Computed values

rhombohedral palladium in R-3m, #166, (0001) surface, 6.8 Å film; r2SCAN; electron work function 5.25 eV; vs experimental value: Pd (fcc, Fm-3m): work function = 5.12 eV
Ca2ZnTeO6 in R3, In substituting for Ca (site 1 of 2), 1 in 6; HSE06 (remark: doubtful: it includes the strain energy of another functional's geometry); substitution energy E_sub 4.98 eV